Calculated properties

InGaZnO$_4$ in a low-density amorphous state at 5.24 g/cm³, O atom (bonded to 1 In and 2 Ga; 2.74 Å from the defect) at an O vacancy holding two H (charge 0; as two H on metals; the missing O was bonded to 2 In and 1 Ga; nearest metals Ga at 1.8 Å, In at 2.3 Å, In at 2.4 Å, Ga at 3.2 Å and Ga at 3.4 Å); r2SCAN (remark: such values missed their lab check; a learned potential made the glass); C_Q(¹⁷O) 4.77 MHz; η$_Q$ 0.28